DFT results

compound, case, functional, remark, segregation energy from its most stable site in bulk Mo (negative if bound) (most stable site) [eV]
Zn-decorated Σ9 (221)[1-10] symmetric tilt grain boundary in bcc Mo, 1.12 solute atoms per nm², r2SCAN meta-GGA, this method missed its lab check, -1.03